Computed values

With PBEsol on r2SCAN geometries, we obtain for the model's 6 Pt atoms bonded to eight Pt and one O in the electrode in a stack of amorphous SiO2 between Pt(111) electrodes (remark: atoms' shifts narrowly missed their lab check; one small model of the interface; the stack has a lower, rebuilt form) a mean initial-state Pt 4f CLS relative to the average BE in the electrode interior of -0.17 eV, a lowest Pt 4f binding energy shift in the initial-state approximation, relative to the average binding energy in the electrode interior of -0.28 eV and a maximum Pt 4f initial-state CLS with respect to the average line position in the electrode interior of -0.09 eV.
Calculations on the model's 2 Pt atoms bonded to nine Pt and two Hf in the electrode in a stack of amorphous HfO2 between Pt(111) electrodes with PBEsol on r2SCAN geometries (remark: atoms' shifts narrowly missed their lab check; one small model of the interface; the stack has a lower, rebuilt form) yield a mean initial-state Pt 4f CLS relative to the average BE in the electrode interior of -0.39 eV, a lowest Pt 4f binding energy shift in the initial-state approximation, relative to the average binding energy in the electrode interior of -0.40 eV and a maximum Pt 4f initial-state CLS with respect to the average line position in the electrode interior of -0.38 eV.
With PBEsol on r2SCAN geometries, we obtain for the model's 45 Pt atoms bonded to twelve Pt in the electrode in a stack of amorphous ZrO2 between Pt(111) electrodes (remark: atoms' shifts narrowly missed their lab check; one small model of the interface) a mean initial-state Pt 4f CLS relative to the average BE in the electrode interior of -0.06 eV, a lowest Pt 4f binding energy shift in the initial-state approximation, relative to the average binding energy in the electrode interior of -0.16 eV and a maximum Pt 4f initial-state CLS with respect to the average line position in the electrode interior of 0.07 eV.